DFT results

| Crystal | Case | Theory | Remark | Bond length d(Co–N) to the ligand's ring donor atom [Å] | Co–O distance to the hydroxido ligand [Å] | Shortest Co–OH2 bond length [Å] | Maximum Co–O distance to coordinated water [Å] |
|---|---|---|---|---|---|---|---|
| [Co(CH2N5)(OH)(H2O)4]+ in water | octahedral, singlet, ligand bound by 1 ring N; ligand, in any protonation state: 5-aminotetrazolate | B3LYP-D4/C-PCM with no outer waters | a structure keeps a stray imaginary mode | 1.882 | 1.837 | 1.933 | 1.996 |